First-principles data

[r²SCAN] 4H-SiC (P63mc), interstitial C next to interstitial C, 4H polytype, charge +1, Cs symmetry, local vibrational mode: the highest of 4, shared by the defect's C and C: harmonic frequency ω = 1681 cm⁻¹, harmonic frequency with both ¹²C atoms of the defect replaced by ¹³C = 1623 cm⁻¹, harmonic frequency with one ¹²C atom 1.39 Å from the defect's C replaced by ¹³C = 1674 cm⁻¹
[HSE06 on r2SCAN geometries] amorphous oxide of Ga and Zn in the atomic ratio 1:2, Zn atom (bonded to 4 O at 1.86 to 2.04 Å), sample 6, generated by quenching, no defect introduced (remark: such values missed their lab check; a learned potential made the glass): C_Q(⁶⁷Zn) = -24.8 MHz
[HSE06 ΔSCF on r2SCAN geometries] β-Si₃N₄, complex of a substitutional Mg impurity at the Si site and a Si antisite on the N site (Mg_Si–Si_N), charge -1, on the N site with 3 Si at 1.73 Å, atom: Mg with 4 N at 1.92 to 2.50 Å and 1 Si at 2.50 Å, part of the defect (remark: such values missed their lab check, which had only other elements; the frozen core may make Mg's shifts 10 to 20% too large): Mg 2p core-level binding energy shift relative to substitutional Mg on the Si site in charge state -2 = 1.19 eV
[r2SCAN+rVV10] bare (11̄02)-oriented α-Al₂O₃ surface, etch step SF4(g) → F (on 1 Al) + SF3 (on 1 O) (SF4 breaking its S-F bond), in-plane cell area of 1.22 nm² (remark: charges from the smooth valence density): net Bader charge on the atoms originating from the gas, with the products adsorbed = -0.33 e